crystal & space group & theory & remark & mean electron effective mass [m_e] \\
\hline
SnHgPb4Se6 & P-3m1, trigonal & r²SCAN+rVV10 & doubtful & 0.15 \\